Calculated properties

compound  system  functional  remark  result
Si(111), with one H on each top Si atom, then modified (added HF: 1.7 per nm²)  recoil ejection of F from the surface, kick along the outward normal to the F atom, which has 1 F-Si bond to the surface and lies 0.10 Å below the highest atom, 1.15 nm² cell at 0 K  RPBE on r2SCAN geometries  the same calculation in r2SCAN missed its lab check on differences between elements' cohesive energies  unrelaxed removal energy of neutral F (all atoms fixed) 6.29 eV
hydroxylated monoclinic HfO2(-111) surface carrying 2.3 terminal and 2.3 bridging OH per nm², modified by 0.8 added HCl per nm²  recoil ejection of HfCl from the surface, kick along the outward normal to the group HfCl as a whole, which has 6 Hf-O bonds to the surface and whose Hf lies 2.41 Å below the highest atom, 1.31 nm² cell at 0 K  HSE06 on r2SCAN geometries  not checked against measurements  ΔE for removal of neutral HfCl to infinity (all atoms frozen) 21.63 eV
bare TiN(100) + 5.6 H/nm²  recoil ejection of NH2 from the surface, kick along the outward normal to the group NH2 as a whole, which has 2 N-Ti bonds to the surface and whose N lies 0.71 Å below the highest atom, 0.71 nm² cell at 0 K  r2SCAN+rVV10 on r2SCAN geometries  not checked against measurements  ΔE for removal of neutral NH2 to infinity (all atoms frozen) 4.19 eV
reconstructed bare β-Si3N4(0001)  recoil ejection of Si from the surface, kick along the outward normal to the Si atom, which has 4 Si-N bonds to the surface and lies 0.61 Å below the highest atom, 1.50 nm² cell at 0 K  r²SCAN  not checked against measurements  unrelaxed removal energy of neutral Si (all atoms fixed) 14.46 eV
surface obtained by adding 1.0 Cl atoms per nm² to bare Cu(100)  recoil ejection of Cu from the surface, kick along the outward normal to the Cu atom, which has 8 Cu-Cu and 1 Cu-Cl bonds to the surface and lies 1.67 Å below the highest atom, 1.01 nm² cell at 0 K  PBEsol on r2SCAN geometries  the same calculation in r2SCAN missed its lab check on differences between elements' cohesive energies  unrelaxed removal energy of neutral Cu (all atoms fixed) 4.67 eV
initially bare amorphous InGaZnO4, then modified (added HF: 3.4 per nm²)  recoil ejection of InF from the surface, kick along the outward normal to the group InF as a whole, which has 4 In-O bonds to the surface and whose In lies 1.92 Å below the highest atom, 1.16 nm² cell at 0 K  r²SCAN  not checked against measurements; a learned potential made the glass  ΔE for removal of neutral InF to infinity (all atoms frozen) 8.07 eV
surface obtained by adding 1.2 F atoms per nm² to bare Mo(110)  recoil ejection of MoF from the surface, kick along the outward normal to the group MoF as a whole with ligands that it shared with its neighbours, which has 10 Mo-Mo and 2 F-Mo bonds to the surface and whose Mo lies 1.48 Å below the highest atom, 0.84 nm² cell at 0 K  r2SCAN+rVV10 on r2SCAN geometries  the same calculation in r2SCAN missed its lab check on differences between elements' cohesive energies  ΔE for removal of neutral MoF to infinity (all atoms frozen) 9.09 eV
α-cristobalite SiO2(101) with 4.9 single silanols per nm², then modified (added HF: 0.6 per nm²)  recoil ejection of F from the surface, kick along the outward normal to the F atom, which has 1 F-Si bond to the surface and lies 1.62 Å below the highest atom, 1.63 nm² cell at 0 K  RPBE on r2SCAN geometries  not checked against measurements  unrelaxed removal energy of neutral F (all atoms fixed) 6.77 eV
2×1 reconstructed Si0.5Ge0.5(100) surface, each dimer atom bearing one H, with O added at a density of 1.6 per square nanometre  recoil ejection of SiHO from the surface, kick along the outward normal to the group SiHO as a whole with ligands that it shared with its neighbours, which has 2 Si-Ge and 1 O-Si bonds to the surface and whose Si lies 1.36 Å below the highest atom, 1.22 nm² cell at 0 K  PBEsol on r2SCAN geometries  not checked against measurements  ΔE for removal of neutral SiHO to infinity (all atoms frozen) 7.25 eV
AlN(10-10), with one OH on each top Al and one H on each top N  recoil ejection of Al from the surface, kick along the outward normal to the Al atom, which has 4 Al-N bonds to the surface and lies 3.09 Å below the highest atom, 0.93 nm² cell at 0 K  RPBE on r2SCAN geometries  not checked against measurements  unrelaxed removal energy of neutral Al (all atoms fixed) 12.60 eV
bare p(2×2) buckled-dimer (100) surface of germanium modified by adding 1.6 HF per square nanometer  recoil ejection of F from the surface, kick along the outward normal to the F atom, which has 1 F-Ge bond to the surface and is outermost, 1.28 nm² cell at 0 K  HSE06 on r2SCAN geometries  the same calculation in r2SCAN missed its lab check on differences between elements' cohesive energies  unrelaxed removal energy of neutral F (all atoms fixed) 4.72 eV